Calculated properties

When the band of the symmetric Si-C stretch of CH3 bonded to Si (one mode per cell) at the reacting site after the step O-H* + SiMe3(NMe2) → O-SiMe3* + HNMe2 on hydroxylated m-ZrO₂(1̄11) (4.5 μ-OH per nm²) (1.3 nm² cell) is calculated with rev-vdW-DF2 (remark: not checked against measurements; the product may have lower forms), the infrared intensity (per cell, field normal to the surface) is 0.2 km/mol.
We ran r2SCAN ΔSCF on r2SCAN+rVV10 geometries on a C atom (bonded to H, 2 C and Ru; one of 5 alike) of intact adsorbed (2,4-dimethylpentadienyl)(ethylcyclopentadienyl)ruthenium on dried non-crystalline SiO₂ with strained, surface-exposed Si and free OH at an areal density of 1.4 nm⁻² (coverage 0.69 per nm²) (remark: not checked against measurements; one small patch, and a learned potential made the glass; the surface is metastable, as it has a lower form) and found that its core-level C 1s binding-energy shift (relative to C bonded to H, 2 C and Ru in gaseous Ru(EtCp)(dmpd), 1.42, 1.43 and 2.20 Å from its heavy neighbours) is 1.99 eV, its initial-state part of the C 1s shift (relative to C bonded to H, 2 C and Ru in gaseous Ru(EtCp)(dmpd), 1.42, 1.43 and 2.20 Å from its heavy neighbours) is 2.50 eV and its final-state (screening) part of the C 1s shift (relative to C bonded to H, 2 C and Ru in gaseous Ru(EtCp)(dmpd), 1.42, 1.43 and 2.20 Å from its heavy neighbours) is -0.51 eV.
We ran r2SCAN meta-GGA on a Zn atom (bonded to 4 O; 3.08 Å from the defect) at an O vacancy (charge 0; the missing O was bonded to 2 In and 1 Zn; nearest metals Zn at 1.7 Å, In at 1.9 Å, In at 2.4 Å, Zn at 2.9 Å and Zn at 3.1 Å) in amorphous InGaZnO4 (cooled at 270 K/ps) (remark: not checked against measurements; a learned potential made the glass; with the core hole its sign may differ) and found that its initial-state Zn 1s binding-energy shift (relative to its element's mean in the defect-free film) is 0.26 eV and its initial-state Zn 1s binding-energy shift (relative to the same atom without the defect) is 0.10 eV.
We ran HSE06 on r2SCAN geometries on an In atom (bonded to 5 O at 2.04 to 2.21 Å) in a-InGaZnO (In:Ga:Zn = 3:1:2) (defect-free, quenched sample 6) (remark: such values missed their lab check, which had only other elements; a learned potential made the glass) and found that its quadrupole coupling C_Q of ¹¹⁵In is -355 MHz.
We ran r2SCAN+rVV10 on one Ar atom on free-standing graphene with a six-atom hole (one ring) whose 6 rim atoms each carry one H (at the transition state for passing through) and found that its distance from the sheet's mid-plane is 0.00 Å, its lateral distance from the defect's centre is 0.00 Å, its Bader charge of Ar is 0.00 e, its shortest distance from the guest Ar to the sheet's H is 2.10 Å, its widening of the opening (mean in-plane move of the nearest atoms away from the guest) is 0.12 Å and its largest displacement of an atom of the sheet is 1.17 Å.
When a surface Ru atom (bonded to 6 Al and 4 Ru, and to C and Al of the adsorbate; 0.1 Å above the adsorbate-free surface's top heavy atom) beside reacted AlMe2(OiPr) (split into C4H10AlO (on Al and Ru) and CH3 (on Ru)) on clean RuAl(110) (coverage 1.00 per nm²) is calculated with PBEsol ΔSCF on r2SCAN+rVV10 geometries (remark: its lab check passed, but had no case like this; other products may be lower), the core-level Ru 3d5/2 binding-energy shift (relative to the substrate's own line) is 0.19 eV.
We ran PBE0-D3(BJ) on r2SCAN+rVV10 geometries on the reaction Si-O + HCl → Si-Cl + H-O of one molecule with one Si-O bond in OSG network (SiCOH) of composition Si₃₀C₁₀O₅₅H₃₀ with a third as many CH3 groups as silicon atoms (at one 1.63 Å bond picked as typical, with the attacked Si bonded to 3 O and 1 C, and the leaving O to 2 Si at an angle of 144° to the bond) (remark: the glass is a bond-switching model; the highest of 2 saddles) and found that its calculated gap of the cell at Γ (at the transition state) is 6.81 eV.
We ran PBE0-D3(BJ)//ωB97X-D3(BJ) on the gas-phase dissociative electron attachment e⁻ + La(vinyl)Cl2 → La(vinyl)Cl + Cl⁻ (remark: not checked against measurements) and found that its thermochemical threshold energy at 0 K is 1.78 eV.
We ran rev-vdW-DF2//r2SCAN+rVV10 on trifluoroacetylacetone (enol) adsorbed on Si(100)-(2×1), with one Cl on each dimer atom (coverage 0.85 per nm², intact) (remark: not checked against measurements) and found that its adsorption energy (negative if bound) is -0.36 eV.
When a vacancy of Al next to interstitial H in wurtzite AlN (P63mc) (charge 0, spin 1, about Cs symmetry, nucleus: N with 3 Al at 1.83 to 1.84 Å, 3.35 Å from the atom with the most spin) is calculated with HSE06 hybrid DFT, the isotropic ¹⁴N hyperfine coupling a is 9.82 MHz, the axial ¹⁴N hyperfine coupling b (A∥ = a + 2b) is 5.50 MHz, the quadrupole coupling eQVzz/h of ¹⁴N is 1.39 MHz, the field-gradient asymmetry η is 0.00, the net spin on the atom (in its Voronoi cell) is 0.230 electrons and the net s spin on the atom (in its PAW sphere) is 0.010 electrons.
When gas-phase negative ion formation via e⁻ + SOI₂ → SI₂⁻ + O is calculated with B2GP-PLYP-D3(BJ)//ωB97X-D3(BJ) (remark: not checked against measurements), the thermochemical threshold energy at 0 K is 1.63 eV.
We ran HSE06 ΔSCF on r2SCAN geometries on an oxygen vacancy defect neighboring a silicon atom occupying an aluminum lattice site (Vac_O–Si_Al) in sapphire (Al₂O₃) (charge -1, atom: O with 1 Si at 1.84 Å and 3 Al at 1.86 to 2.14 Å, 1.8 Å from the defect) (remark: such values missed their lab check) and found that its core-level O 1s binding-energy shift (relative to the perfect crystal) is -0.03 eV.